First-principles data

Crystal  Symmetry  System  Functional  Length of the defect's N-Ti bond [Å]
magnesium oxide  Fm-3m  N_O-Ti_Mg associate, C_4v configuration, q = +1  HSE06 at r2SCAN's lattice  1.795